DFT (r2SCAN) run on Zr₃Ti₃C₂N₄ (Pmm2), ε_[010] = +2.4%, uniaxial finished: calculated band gap Eg = 0.00 eV
DFT (r2SCAN) run on RbReO4 (I41/a), +3% biaxial strain in the (100) plane finished: c = 13.37 Å, density ρ = 4.818 g/cc, mean nearest-neighbour distance = 1.933 Å, minimum distance from Rb to its nearest neighbors = 2.945 Å, d_max from Rb to its first coordination shell = 3.010 Å [lab value: unstrained RbReO4 (H0_4, I41/a): density 4.99 g/cm³; unstrained RbReO4 (scheelite, I41/a): a = 5.803, c = 13.167 Å]